Simulation summary

DFT-r2SCAN run on TiZr2Sc6 [P4_2/mnm, tetragonal] finished: magnetic moment = 0.0 μ_B/atom
r2SCAN+U run on MoMgAc2O6 [P-1, triclinic] finished: magnetic moment = 0.0 μ_B/atom
r2SCAN+U+rVV10 run on MnTlBr6 [C2/m, monoclinic] finished: magnetic moment = 0.0 μ_B/atom
r2SCAN+U run on CuNi2Mn3P6O24 [P1, triclinic] finished: magnetic moment = 0.2 μ_B/atom
DFT-r2SCAN run on Pt2PdFe3 [Imma, orthorhombic] finished: magnetic moment = 1.8 μ_B/atom
r2SCAN+U run on InPuO6H2 [P-1, triclinic] finished: magnetic moment = 0.0 μ_B/atom
r2SCAN+U run on CoYF6 [C2, monoclinic] finished: magnetic moment = 0.0 μ_B/atom
DFT-r2SCAN run on SnMnMg [Pnma, orthorhombic] finished: magnetic moment = 0.0 μ_B/atom
r2SCAN+U run on PdMnBi2O6 [R3, rhombohedral] finished: magnetic moment = 0.0 μ_B/atom
DFT-r2SCAN run on IrFePb2O8 [Cmmm, orthorhombic] finished: magnetic moment = 0.0 μ_B/atom
r2SCAN+rVV10 run on NpTlLiSe3 [Cmcm, orthorhombic] finished: magnetic moment = 0.5 μ_B/atom
DFT-r2SCAN run on Fe3Ta [Fm-3m, cubic] finished: magnetic moment = 1.4 μ_B/atom
r2SCAN+rVV10 run on C8H9F8N4NiSb [P4/nmm, tetragonal] finished: magnetic moment = 0.0 μ_B/atom
DFT-r2SCAN run on HfPa3Li4Se8 [R-3m, rhombohedral] finished: magnetic moment = 0.0 μ_B/atom
DFT-r2SCAN run on CuPd2Nb [I4/mmm, tetragonal] finished: magnetic moment = 0.0 μ_B/atom
r2SCAN+U run on NpZnF6 [Fm-3m, cubic] finished: magnetic moment = 0.4 μ_B/atom
DFT-r2SCAN run on PtTlF6 [R-3, rhombohedral] finished: magnetic moment = 0.0 μ_B/atom
DFT-r2SCAN run on NiMgGe [I4/mmm, tetragonal] finished: magnetic moment = 0.1 μ_B/atom
DFT-r2SCAN run on LaMn6Ga2Sn4 [P6/mmm] finished: magnetic moment = 0.0 μ_B/atom
DFT-r2SCAN run on Pd14FeMn [P4/mmm, tetragonal] finished: magnetic moment = 0.8 μ_B/atom
DFT-r2SCAN run on Ti2Cu2La2Ba2O11 [P4/mmm, tetragonal] finished: magnetic moment = 0.0 μ_B/atom
r2SCAN+U+rVV10 run on MnCu2Cs3Cl8 [P2_1/m, monoclinic] finished: magnetic moment = 0.3 μ_B/atom
r2SCAN+U+rVV10 run on WK2OCl5 [I4mm, tetragonal] finished: magnetic moment = 0.0 μ_B/atom
DFT-r2SCAN run on TcPuBa2O6 [Fm-3m, cubic] finished: magnetic moment = 0.0 μ_B/atom
DFT-r2SCAN run on ZnNi2 [P-3m1, trigonal] finished: magnetic moment = 0.0 μ_B/atom
DFT-r2SCAN run on VMn3S6 [R3, rhombohedral] finished: magnetic moment = 1.4 μ_B/atom
DFT-r2SCAN run on NiV6As [Pm-3, cubic] finished: magnetic moment = 0.4 μ_B/atom
DFT-r2SCAN run on Ca4Ru6O19 [I23] finished: magnetic moment = 0.0 μ_B/atom
DFT-r2SCAN run on CoSc2Si2 [C2/m, monoclinic] finished: magnetic moment = 0.0 μ_B/atom
r2SCAN+U+rVV10 run on V2CsCl8 [C2/m, monoclinic] finished: magnetic moment = 0.3 μ_B/atom
DFT-r2SCAN run on Ti5Zn [P-62m] finished: magnetic moment = 0.0 μ_B/atom
DFT-r2SCAN run on CuP3O9 [P212121] finished: magnetic moment = 0.2 μ_B/atom